First-principles data

AgLi₃Cl₃Br (space group I4mm) / DFT-PBE / mean electron effective mass 0.40 electron masses
tungsten disulfide (WS₂) (space group P6₃/mmc), two-dimensional structure, 2-layer-thick film / DFT-PBE / mean electron effective mass 0.61 electron masses
BaSrZrTiO6 (space group Pm) / DFT-PBE / mean electron effective mass 0.69 electron masses
Al₆GaLuO₁₂ (space group R3) / DFT-PBE / mean electron effective mass 0.38 electron masses
Na4Ag2SbAs (space group Amm2) / DFT (LDA) (remark: doubtful) / mean electron effective mass 0.17 electron masses
ordered W₀.₅Mo₀.₅STe (space group Cm) / DFT (LDA) / mean electron effective mass 0.49 electron masses
LiY3S3TeSe (space group P-6) / DFT (LDA) / mean electron effective mass 0.53 electron masses
antimony(III) telluride (Sb₂Te₃) (space group R3̄m), two-dimensional structure, 2-layer-thick film / LDA (VWN) / mean electron effective mass 0.08 electron masses
Sr4Zr2SnPbO12 (space group P4/m) / DFT-PBE / mean electron effective mass 0.38 electron masses
ordered In₀.₇₅Ga₀.₂₅Te (space group Pm), two-dimensional structure, 3-layer-thick film / PBEsol+D3(BJ) / mean electron effective mass 0.12 electron masses
KO3Cl phase II (space group R3m) / DFT-r2SCAN / mean electron effective mass 1.10 electron masses
HfZrGeTiO₈ (space group I4̄) / DFT-r2SCAN (remark: doubtful) / mean electron effective mass 6.81 electron masses
PtSn₃Se₈ (space group C2/m) / rev-vdW-DF2 (remark: doubtful: the gap is so narrow that the bands may be inverted) / mean electron effective mass 0.32 electron masses
VScCaSrO₆ (space group I4̄) / PW91 (remark: doubtful) / mean electron effective mass 1.09 electron masses
ordered Mg₀.₂₅Cd₀.₂₅Zn₀.₅O (space group Cm) / PBE+D3+U / mean electron effective mass 0.20 electron masses
GaIn₂P₃ (space group Cm) / DFT (LDA) / mean electron effective mass 0.06 electron masses
Sn₂PbBaF₈ (space group C2/m) / DFT (LDA) (remark: doubtful) / mean electron effective mass 0.98 electron masses
CdCaI₄ (space group P2/m), two-dimensional structure, 1L nanosheet / PBE+D3 / mean electron effective mass 0.42 electron masses
Pt₂TiS₂Se₄ (space group Cm), two-dimensional structure, 2-layer-thick film / rev-vdW-DF2 / mean electron effective mass 0.93 electron masses
CsLi2AuS2 (space group C2/m) / rev-vdW-DF2 (remark: doubtful) / mean electron effective mass 0.56 electron masses
ordered Sn₀.₂₅Ge₀.₇₅S₀.₃₇₅Se₀.₆₂₅ (space group Pm) / DFT-PBE / mean electron effective mass 0.26 electron masses
indium monosulfide (InS) (space group P6₃/mmc) / r2SCAN+rVV10 / mean electron effective mass 0.18 electron masses [experiment: InS (orthorhombic, Pnnm): electron mass 0.4 m_e]
AlScGaInO₆ (space group Cm) / DFT-PBE / mean electron effective mass 0.35 electron masses
In6P4SbAs (space group C222) / DFT-r2SCAN / mean electron effective mass 0.04 electron masses